DFT results

| crystal | symmetry | system | functional | result |
|---|---|---|---|---|
| NpO6Rb3Sr2 | C2/m | 300 K | r²SCAN | isochoric heat capacity 1.98 MJ/(m³ K) |
| rhodium(III) oxide(II) | - | - | r²SCAN | rms displacement along one axis at 0 K (Rh) 0.028 Å; rms displacement along one axis at 0 K (O) 0.047 Å |
| F5O2Sn | C2 | - | r²SCAN+rVV10 | vibrational free energy (50 K) 58 meV/atom; vibrational free energy (100 K) 54 meV/atom; vibrational free energy (200 K) 38 meV/atom; vibrational free energy (298 K) 13 meV/atom; vibrational free energy (600 K) -102 meV/atom; vibrational free energy (1000 K) -310 meV/atom |
| Bi2Sb2Te3Se3 | R3m | - | r²SCAN+rVV10 and r²SCAN | strongest infrared line 73 cm-1; strongest infrared line's intensity 5313 km/mol; total infrared intensity 6082 km/mol; highest polar longitudinal frequency 185 cm-1 |